Simulation summary

[BEEF-vdW] ordered Ge0.75Sn0.25Te (R-3m) (remark: doubtful: the gap is so narrow that the bands may be inverted): hole mass (harmonic mean over directions) = 0.025 m_e